Within transition-state theory on rev-vdW-DF2//r²SCAN+rVV10, the etch step (*Si)(*SiH)SiF2 + HF(g) + NH3(g) → (*Si)SiF3 + *SiH2 + NH3(g) (HF breaking the Si-Si chain bond, with NH3 as the proton's relay; once the site has reacted with 1 HF) on Si(110) with a single hydrogen atom chemisorbed on each first-layer silicon atom (1.25 nm² slab model) (remark: r2SCAN+rVV10 missed its lab check on barriers) is found to have a log10 of the rate constant of crossing the barrier in s⁻¹ (from an intermediate, 25 °C) of 1.2, a log10 of the rate constant of crossing the barrier in s⁻¹ (from an intermediate, 250 °C) of 6.4 and a log10 of the rate constant of crossing the barrier in s⁻¹ (from an intermediate, 600 °C) of 9.3. Within transition-state theory on rev-vdW-DF2//r²SCAN+rVV10, the reaction Ge2H6(g) → GeH3* + GeH3* (dissociative adsorption; GeH3 goes to the Si atom and GeH3 to the Ge atom) at the two atoms of one dimer (bare Si and bare Ge) on otherwise H-covered Si(001) with a (2×1) reconstruction (lateral cell area of 2.36 nm²) (remark: r2SCAN+rVV10 missed its lab check on barriers; a lower path may exist) is found to have a log10 of the surface reaction rate constant in s⁻¹, starting from the adsorbed state, at 800 °C of 9.6 and a log10 of the surface reaction rate constant in s⁻¹, starting from the adsorbed state, at 1000 °C of 10.1. The reaction O-H* + AlCl3 → O-AlCl2* + HCl (first ligand exchange) on amorphous SiO2 with an areal OH density of 4.1 groups/nm² (lateral cell area of 1.45 nm²) was studied in transition-state theory on ωB97M-V//r²SCAN+rVV10 (remark: r2SCAN+rVV10 missed its lab check on barriers; a lower path may exist; one patch of a glass that a learned potential made; the products lie above the transition state), where its log10 of the surface reaction rate constant in s⁻¹, starting from the adsorbed state, at 100 °C equals 2.8, its log10 of the surface reaction rate constant in s⁻¹, starting from the adsorbed state, at 200 °C equals 4.7, its log10 of the surface reaction rate constant in s⁻¹, starting from the adsorbed state, at 300 °C equals 5.9 and its log10 of the surface reaction rate constant in s⁻¹, starting from the adsorbed state, at 400 °C equals 6.8. The reaction N-Hf(NEtMe)3* + NH3 + NH3 → N-Hf(NH2)(NEtMe)2* + HNEtMe + NH3 (co-reactant's ligand exchange; following N-H* + Hf(NEtMe)4 → N-Hf(NEtMe)3* + HNEtMe; the grafted Hf is bonded to one NH and one NH2 of the surface) on β-Si3N4(0001) substrate with reactive-site densities of 6.0 NH2/nm² and 6.0 NH/nm² (lateral cell area of 1.50 nm²) was studied in transition-state theory on RPBE//r²SCAN+rVV10 (remark: r2SCAN+rVV10 missed its lab check on barriers; the products lie above the transition state), where its log10 of the surface reaction rate constant in s⁻¹, starting from the adsorbed state, at 100 °C equals -0.1 and its log10 of the surface reaction rate constant in s⁻¹, starting from the adsorbed state, at 200 °C equals 2.4. The reaction O-SiH2(NHtBu)* + H2O → O-SiH2(OH)* + tBuNH2 (co-reactant's ligand exchange; following O-H* + SiH2(NHtBu)2 → O-SiH2(NHtBu)* + tBuNH2; the grafted Si is bonded to one O of the surface) on amorphous InGaZnO4 with an areal OH density of 6.9 groups/nm² (lateral cell area of 1.16 nm²) was studied in transition-state theory on rev-vdW-DF2//r²SCAN+rVV10 (remark: r2SCAN+rVV10 missed its lab check on barriers; one patch of a glass that a learned potential made), where its log10 of the surface reaction rate constant in s⁻¹, starting from the adsorbed state, at 300 °C equals 9.1 and its log10 of the surface reaction rate constant in s⁻¹, starting from the adsorbed state, at 400 °C equals 9.6. The reaction C (second layer) + Si (top layer) → C (top layer) + Si (second layer) (direct exchange between the top two layers; the two bonded atoms swap places directly, with no adatom or vacancy to help) on biaxially strained H-covered Si(001)-(2×1), ε = +3.0% (lateral cell area of 2.51 nm²) was studied in transition-state theory on RPBE//r²SCAN+rVV10 (remark: not checked against measurements; a spin crossing wasn't calculated; a structure isn't fully relaxed; its electronic state is in doubt), where its common logarithm of the reaction rate constant over the barrier (s⁻¹) at T = 400 °C equals -6.2, its common logarithm of the reaction rate constant over the barrier (s⁻¹) at T = 600 °C equals -1.7, its common logarithm of the reaction rate constant over the barrier (s⁻¹) at T = 800 °C equals 1.2 and its common logarithm of the reaction rate constant over the barrier (s⁻¹) at T = 1000 °C equals 3.1.